DFT results

(-111)-oriented monoclinic HfO<sub>2</sub> after surface hydroxylation (2.3 × 10¹⁴ terminal and 2.3 × 10¹⁴ bridging OH groups/cm²), surface Hf atom (bonded to 6 O and H; 1.6 Å below the adsorbate-free surface's top heavy atom; one of 2 alike) beside intact adsorbed BH3, areal coverage of 0.76 per square nanometer | r2SCAN ΔSCF on r2SCAN+rVV10 geometries (remark: its lab check passed, but had no case like this; its calibration, in a metal, may not carry over; less sure for a transition metal in a compound) | Hf 4f7/2 binding energy (referenced to the vacuum level of the adsorbate-free surface, calibrated to one measured line) 21.58 eV